Calculated properties

free-standing (101)-oriented anatase TiO₂ film (I41/amd, 6 cation layers thick), 2×1 cell, bare, 1 Al_Ti + 1 H_i per 39 Å² cell, dopants in the outermost cation layer by r2SCAN+rVV10 (remark: not checked against measurements) → solution energy (taking up corundum and H2O and giving off rutile TiO2) -0.350 eV per Al, dopant-induced shift in the vacuum-level step ΔE_vac (dopant side minus far side) -0.56 eV
the reaction SiH2OH* → SiHOH* + H* on Ru(10-11) by r2SCAN+rVV10//rev-vdW-DF2 (remark: the same calculation in rev-vdW-DF2 missed its lab check) → forward activation barrier from the adsorbed reactant 0.01 eV
(101) face of α-cristobalite (SiO₂) bearing 4.9 single silanols (≡Si–OH) per square nanometre, reaction O-Si(NCO)3* + H2O → O-Si(NCO)2(OH)* + HNCO (co-reactant's ligand exchange; following O-H* + Si(NCO)4 → O-Si(NCO)3* + HNCO; the grafted Si is bonded to one O of the surface), 1.63 nm² surface cell by transition-state theory on RPBE//r2SCAN+rVV10 (remark: r2SCAN+rVV10 missed its lab check on barriers) → log10(k_f/s⁻¹) at 300 °C starting from the adsorbed pre-reaction complex 0.8, log10(k_f/s⁻¹) at 400 °C starting from the adsorbed pre-reaction complex 2.3
InGaZnO₄ (R3m) containing 1.4×10²¹ cm⁻³ of P_In defects (11.1% of In sites), gallium and zinc occupying different crystal layers, neutral dopant superlattice, r2SCAN cell parameters of the undoped host, site symmetry m (C_s), SOC excluded by HSE06 on r2SCAN geometries (remark: not checked against measurements) → calculated band gap of the pristine host 2.995 eV
amorphous phase of Si₄O₅N₂, reaction Si-N + HCl → Si-Cl + H-N of one molecule with one Si-N bond, one scissile bond (1.84 Å) chosen for a low-lying product state, attacked Si centre bound to 3 O and 1 N, leaving-group N bound to 3 Si at 110° and 142° to the scissile bond by transition-state theory on r2SCAN+rVV10 (remark: not checked against measurements; a learned potential made the glass; may be several orders of magnitude too high; no tunnelling or back reaction) → log10(k/s⁻¹) at 25 °C, with the molecule already next to the bond 11.9, log10 of the reaction rate per bond in s⁻¹ at 25 °C, in equilibrium with the gas at 1 bar -24.0
In-Ga-Zn oxide (amorphous, 1:4:1 metal atomic ratio), O atom (bonded to 1 In and 2 Ga; 3.82 Å from the defect) at an O vacancy holding one H (charge +1; as H on metal; the missing O was bonded to 1 In and 2 Ga; nearest metals Ga at 1.8 Å, Ga at 1.9 Å, In at 2.4 Å, Ga at 3.2 Å and Ga at 3.5 Å) by r2SCAN (remark: such values missed their lab check; a learned potential made the glass) → ¹⁷O quadrupole coupling constant (C_Q) 5.46 MHz, quadrupolar asymmetry parameter η_Q 0.76
MgZnO₂ (Pmc2₁) containing 6.6×10²⁰ cm⁻³ Nb dopants on Zn sites (Nb occupancy of 3.12% of the Zn sites), ordered alloy supercell, periodic charge-neutral doping, pristine r2SCAN lattice constants, SOC not included by TASK on r2SCAN geometries (remark: not checked against measurements) → height of the Fermi level above the conduction band bottom 0.664 eV
HZO (HfZrO₄) (#7), (Y_Zr + Hᵢ) complex, total magnetization (μB): 0 for q = 0, 1 for q = -1 by r2SCAN (remark: one charge is never the lowest (negative U); one charge would lose its carrier to a band; the host itself traps this carrier about as well; this method missed its lab check) → (0/-) acceptor level above the valence band 4.57 eV, (0/-) acceptor level below the conduction band -0.11 eV